First-principles data

When Mn₃Al₂Si₃O₁₂ in Ia3̄d is calculated with r2SCAN+D3 (remark: D3 may have made this false), the C33 is 316 GPa, the C44 is 93.6 GPa and the C66 is 93.6 GPa. When it is measured, the C44 is 95.2 GPa (spessartite, garnet, single crystal, 298 K, 95 mol% spessartite).